DFT results

GW (G0W0@r2SCAN) predicts that ZnTlAlSe3Te in P1 (-0.5% biaxial strain in the (001) plane) has a computed band gap of 1.54 eV.
PBEsol predicts that Na₂ZnSiTe₄ in I4̄ has a hole mass (harmonic mean over directions) of 0.389 m_e, an elastic constant C11 of 46.23 GPa, an elastic constant C12 of 21.30 GPa, an elastic constant C13 of 20.45 GPa and an elastic constant C33 of 17.97 GPa.
PBEsol predicts that Na2AgI3 in Immm has a bulk modulus of 23 GPa.
LDA predicts that TaW₂Nb in F4̄3m has a volume of 16.1 Å³ per atom.
r2SCAN gives EuLaZn₃In in P3m1 (remark: without LO-TO splitting) a highest zone-center phonon frequency of 182 cm⁻¹.
TM predicts that NbZnPt₂ in P4/mmm has a volume of 15.2 Å³ per atom.
r2SCAN+D3(BJ)-ATM gives Mg₂OS in Cm a formation energy of -2.20 eV per atom.
r2SCAN predicts that TiCo₂Pt in P4/mmm (-1.5% biaxial strain in the (001) plane) (remark: doubtful) has a lattice constant a of 3.638 Å, a lattice constant c of 3.845 Å, a density of 11.77 g/cm³, a mean distance to the nearest neighbour of 2.572 Å, a shortest distance from Co to its first shell of neighbours of 2.572 Å and a longest distance from Co to its first shell of neighbours of 2.647 Å.
PBEsol predicts that InCu₅Sn₂ in Amm2 has a formation energy of 0.09 eV per atom.
HSE06 predicts that Sn₃Si₅ in P4̄3m (remark: without LO-TO splitting) has a highest zone-center phonon frequency of 438 cm⁻¹.
PBEsol gives CaGeF₆ in R3̄ a lowest optical phonon at the zone centre (negative if imaginary) of 69.15 cm⁻¹, a mean electronic relative permittivity of 2.011, a long-wavelength refractive index (mean over directions) of 1.418 and a birefringence (extraordinary less ordinary index) of 0.005.
HSE06 gives Ta₂WCN₂ in Pm a formation energy of -0.71 eV per atom.
r2SCAN+rVV10 predicts that V3PtS3Se5 in P3m1 has a density of states within about 0.4 eV of the Fermi level of 0.481 states/eV per atom, a spin polarisation near the Fermi level of 80.70 % and a largest spin moment on one atom of 1.285 μB.
MS0 predicts that Mg4ZnO5 in R-3m (+1.6% biaxial strain in the (0001) plane) has a computed band gap of 3.90 eV.
r2SCAN+D3(BJ) predicts that Hf₂N₂O in C2/m has a formation energy of -2.43 eV per atom.
HSE06+D3(BJ) gives Hf₂SnSe₄Te₂ in P3m1 (on the lattice of Hf2TiSe4Te2) a computed band gap of 0.00 eV.
HSE06 gives zircon-type lutetium orthovanadate a computed smallest direct gap of 4.481 eV. Experiment gives it a band gap of 3.8 eV (single crystal).
HSE06 predicts that HPbSeCl in C2/m (-1.5% biaxial strain in the (001) plane) has a computed smallest direct gap of 2.540 eV.
PBEsol predicts that WMo₃N₄ in P3m1 (remark: doubtful) has a resistivity from phonons at 300 K (in the basal plane) of 82.76 μΩ cm, a resistivity from phonons at 300 K (along c) of 53.62 μΩ cm, an electron-phonon coupling constant λ of 1.641 and an electrons' mean free path at 300 K of 1.391 nm.
PET-OMat-S (machine-learned potential) gives InAl₄N₂As₃ in R3m a bulk modulus of 82 GPa.
PBEsol predicts that HfZr2Rh6Ga3 in Immm (at 7.5 GPa) has a lowest optical phonon at the zone centre (negative if imaginary) of 104.5 cm⁻¹.
r2SCAN predicts that SnZn4Se5 in Imm2 has a formation energy of -0.67 eV per atom.
HSE06 gives Mg₃HgS₃Te in Pmm2 a formation energy of -1.14 eV per atom.
PBEsol predicts that Hf₃ZrSe₈ in P3̄m1 (remark: doubtful: it includes the strain energy of another functional's geometry) has a formation energy of -1.33 eV per atom.
SevenNet-l3i5+D3(BJ) (machine-learned potential) gives Li2ZrCl6 in R-3 a bulk modulus of 14 GPa.
HSEsol gives Rb₂CdF₄ in I4/mmm a computed smallest direct gap of 6.895 eV.
PET-MAD-S 1.6 (machine-learned potential) predicts that MoSiSb in P4/nmm has a shear modulus (Hill average) of 66.31 GPa, a Young's modulus (Hill average) of 171.2 GPa, an elastic constant C11 of 204.6 GPa, an elastic constant C12 of 143.2 GPa, an elastic constant C13 of 91.71 GPa and an elastic constant C33 of 182.1 GPa.
rev-vdW-DF2 predicts that Sc₆BiSbPS₃ in C2 (remark: doubtful: it includes the strain energy of another functional's geometry) has an energy of mixing from Sc6Bi2PS3 and Sc6Sb2PS3 in the C2/m structure of 0.610 meV/atom.
MS-PBEl gives tetragonal molybdenum dioxide a density of states within about 0.2 eV of the Fermi level of 0.197 states/eV per atom, a spin polarisation near the Fermi level of 99.99 % and a largest spin moment on one atom of 1.864 μB.
r2SCAN gives TiW₂Ir in P4₂/mmc a formation energy of -0.31 eV per atom.
r2SCAN gives Sc3Zn2Ga in P-3m1 (+0.8% biaxial strain in the (0001) plane) a strain normal to the (0001) plane of -0.255 %.
PBEsol gives TlHIBr in Ima2 a mean electron effective mass of 0.26 electron masses.